Au2CuSb2 [I4/mmm, no. 139] | r²SCAN+SOC | DOS near EF (about ±0.2 eV) 0.488 states/eV per atom
SnVSr2S6 [P-3m1, no. 164], at 3 GPa | PBE | DOS near EF (about ±0.2 eV) 0.311 states/eV per atom | degree of spin polarisation around EF 92.59 % | largest atomic spin magnetic moment 1.076 μB
MoWSe4, 2D sheet | PBE | E_vac − E_CBM 5.03 eV
Al5Cu3Ni2 [P4/mmm, no. 123] | SevenNet-l3i5 (machine-learned potential) (remark: doubtful: it relaxed to a cell whose proportions differ from the given one's by over 8%) | mean atomic volume 12.9 Å3/atom